crystal, symmetry, system, theory, result
α-quartz silicon dioxide, -, "C_O-Hf_Si pair, q = +1, point group C1", HSE06 at r2SCAN's lattice, bond length C-O (at the defect) 1.355 Å
monoclinic HfO2, P21/c, "C on O's site next to Sc on Hf's site, charge +2, at a 3-fold site of O, C1 symmetry", HSE06 at r2SCAN's lattice, bond length C-O (the shortest at the defect) 1.361 Å